crystal, space group, system, method, remark, result, experiment
Ag₂MgZrSeS₃, Pm, -, vdW-DF-cx, -, electron band mass 0.55 m_e, -
Ti₂IrAl₅, C2/m, -, DFT-HSE06, -, lowest zone-centre optic mode frequency (negative when imaginary) -49.00 cm⁻¹, -
Gd₄SnPTe₂, P2/m, -, DFT-PBEsol, -, crystal density 7.768 g cm⁻³; mean NN distance 2.953 Å; a-axis length 7.396 Å; unit-cell edge length b 4.239 Å; cell length c 7.461 Å; conventional unit cell angle β 109.1 deg, -
NbCuCo, P6₃/mmc, -, SevenNet-l3i5 (machine-learned potential), doubtful: it relaxed to a cell whose proportions differ from the given one's by over 8%, atomic volume 13.7 A^3/atom, -
CaSbO₃, R-3, strained +4.5% in shear between [11-20] and [0001], PBE0, -, calculated band gap 3.18 eV, -
AuIn₂, Pnma, -, SOGGA11, -, calculated band gap 0.00 eV, "AuIn2 (Fm-3m): band gap = 0 eV (a metal, no gap)"
EuMgBi₂, I4/mmm, -, DFT-PBEsol, -, crystal density 8.575 g cm⁻³; mean NN distance 3.151 Å; a-axis length 4.566 Å; cell length c 22.08 Å; mean Eu-site bond distance (CN = 12) 3.526 Å, -
Ba₂SnSb₂, Immm, -, DFT-HSE06, -, calculated band gap 0.00 eV, -
KPrO2, R-3m, -, PBEsol+SOC, -, "near-Fermi-level density of states (DOS, window half-width ≈ 0.2 eV) 1.418 states/eV per atom; highest spin magnetic moment among all atomic sites 1.833 μ_B; magnitude of the largest atomic orbital magnetic moment 1.304 μ_B", -
bromoform (CHBr3), P63, -, DFT-r2SCAN, -, calculated band gap 4.10 eV, -
NbAg₂, P6/mmm, -, DFT (LDA), -, atomic volume 16.3 A^3/atom, -
Ti3S5Te, P31m, -, r2SCAN+D3(BJ), -, atomic volume 20.7 A^3/atom, -
Ba₆ZrO₈, Fm-3m, -, DFT-r2SCAN, -, Poisson's ratio (Hill) 0.278; isotropic aggregate VP 4.955 km/s; shear sound speed (polycrystalline) 2.747 km/s; ΘD (elastic) 331.0 K, -
C4H9NO4Se, Pc, at 3 GPa, r2SCAN+D3(BJ), -, a-axis length 6.558 Å; unit-cell edge length b 4.706 Å; cell length c 11.77 Å; crystal density 2.193 g cm⁻³; mean NN distance 1.152 Å; shortest bond length from Se to its first coordination sphere 1.929 Å, -
Ag₂SnBiTe₄, Imma, "ordered, space group Imma, 62% unlike pairs", DFT-r2SCAN, -, calculated band gap 0.00 eV, -
Na₇Ag₅Sb₄O₁₆, P2, -, DD-RSH-CAM, -, calculated band gap 3.11 eV, -
CrNiSn, F-43m, -, PBEsol+SOC, not the ground state, magnetic moment per atom 0.71 μ_B/atom, -
TaCo₅Al₄, P4/mmm, -, DFT-HSE06, -, calculated band gap 0.00 eV, -
VPtS3Se, Pm, -, vdW-DF-cx, doubtful: it includes the strain energy of another functional's geometry, ΔEf -0.76 eV atom⁻¹, -
YRu2Zn3, P6/mmm, -, DFT-r2SCAN, -, ΔEf -0.24 eV atom⁻¹, -
Ti₂Ta₂SSe₇, P3m1, -, r2SCAN+D3(BJ), -, calculated band gap 0.00 eV, -
W₃Si₂, P4/mbm, -, DFT-r2SCAN, -, bulk elastic modulus 271 GPa, -
WCr₁₀, C2/m, -, DFT-r2SCAN, doubtful: the reference from which the result counts may be unsound, ΔEf 0.27 eV atom⁻¹, -
NbRe₂S₂Se₄, P3m1, -, rev-vdW-DF2, -, atomic volume 20.0 A^3/atom, -
ZrNbSi₂Bi₂, P4mm, -, DFT-PBEsol, without LO-TO splitting, highest-frequency Γ mode without LO–TO splitting 330 cm⁻¹, -
Co₅Ge₂Si₃, P2/m, -, WC, -, magnetic moment per atom 0.19 μ_B/atom, -
Cd₅Hg₃Se₆Te₂, R3m, uniaxial strain ε = +0.75% along [1-100], DFT-r2SCAN, "doubtful: the k-mesh, or the interpolation on it, may be too coarse", shortest bond length from Te to its first coordination sphere 2.786 Å, -
Ag₂PtF₆, P-3m1, in the unit cell of K₂PtF₆, DFT-PBEsol, -, electron band mass 0.53 m_e, -
Na3ClI2, Imm2, -, MACE-MPA-0 (machine-learned potential), doubtful: it relaxed to a cell whose proportions differ from the given one's by over 8%, bulk elastic modulus 13 GPa, -
AgLa₂O₃H, Immm, -, rVV10, doubtful: it includes the strain energy of another functional's geometry, ΔEf -2.14 eV atom⁻¹, -
Ta₅Rh, Cmmm, -, DFT-HSE06, without LO-TO splitting, highest-frequency Γ mode without LO–TO splitting 195 cm⁻¹, -
Ti5TaFe6, Immm, -, DFT-PBEsol, -, ΔEf -0.43 eV atom⁻¹, -